r2SCAN+rVV10 gives a free-standing (-111) film of 6 cation layers cut from monoclinic (P21/c) Hf0.5Zr0.5O2 (Hf and Zr in alternate planes, with 2 H2O taken up on each face per 44 Å² cell) (remark: not checked against measurements; sensitive to the arrangement of H) a mean bond length of O bound to 3 cations (at the face with the higher vacuum level) of 2.13 Å, a mean Bader charge of O bound to 3 cations (at the face with the higher vacuum level) of -1.32 e, a mean bond length of O bound to 4 cations (at the face with the higher vacuum level) of 2.18 Å, a mean Bader charge of O bound to 4 cations (at the face with the higher vacuum level) of -1.36 e, a mean bond length of OH bound to 1 cation (at the face with the higher vacuum level) of 2.09 Å and a mean Bader charge of OH bound to 1 cation (at the face with the higher vacuum level) of -0.69 e.
r2SCAN+rVV10 predicts that the 6-cation-layer rutile (P42/mnm) GeO₂(101) slab in vacuum (2×1 cell, with 2 × (O replaced by NH) on each face per 46 Å² cell) (remark: not checked against measurements) has a mean bond length of O bound to 3 cations (at the surface) of 1.93 Å and a mean Bader charge of O bound to 3 cations (at the surface) of -1.28 e.
r2SCAN+rVV10 gives an unsupported w-ZnO(0001) film (P6_3mc, 6 cation layers) (2×2 cell, with 1 × (F⁻ added on the positive face and H⁺ added on the negative face) per 36 Å² cell) (remark: not checked against measurements) a mean bond length of O bound to 3 cations (at the polarization's negative face) of 1.87 Å, a mean Bader charge of O bound to 3 cations (at the polarization's negative face) of -1.23 e, a mean bond length of OH bound to 3 cations (at the polarization's negative face) of 2.03 Å and a mean Bader charge of OH bound to 3 cations (at the polarization's negative face) of -0.63 e.